First-principles data

TaVMoO₈ (space group P1), P1 order with 100% unlike pairs; LDA (remark: doubtful: the cell's symmetry or starting geometry may have kept it from a lower structure); hole effective mass (harmonic mean over directions): 1.769 m0
ferroelectric sodium nitrite, +1.6% uniaxial strain along [010]; LDA (remark: doubtful); hole effective mass (harmonic mean over directions): 9.086 m0